crystal  space group  case  theory  remark  ⁴⁵Sc isotropic hfc constant [MHz]  b(⁴⁵Sc) (where A∥ = a + 2b) [MHz]
HfO₂ (hafnia)  Pca2₁, orthorhombic  defect pair of scandium at the hafnium position and zirconium at the hafnium position (ScHf–ZrHf), charge 0, spin 1/2, about C1 symmetry, nucleus: Sc with 7 O at 2.11 to 2.30 Å, part of the defect, 2.16 Å from the atom with the most spin  PBEsol on HSE06 geometries  transition-metal guests' couplings missed their lab check; the electron may be partly the host's own  -10.1  -0.30
HfZrO4  Pc  N on O's site next to Sc on Hf's site, polar orthorhombic phase, Hf and Zr in alternate (001) planes, charge +3, spin 1/2, on the O site with 2 Hf and 1 Zr at a mean 2.11 Å, about C1 symmetry, nucleus: Sc with 6 O at 1.96 to 2.25 Å and 1 N at 2.29 Å, part of the defect, 2.29 Å from the atom with the most spin  r²SCAN on HSE06 geometries  transition-metal guests' couplings missed their lab check  -16.0  3.26